{"compound": "AlBaSiH", "space_group": "P3m1", "method": "r2SCAN+rVV10", "Vzz(Al) [10²¹ V/m²]": 1.29, "field-gradient asymmetry (Vxx − Vyy)/Vzz at the Al nucleus": 0.00, "highest ²⁷Al NQR frequency [MHz]": 1.37, "CQ(²⁷Al) [MHz]": 4.56}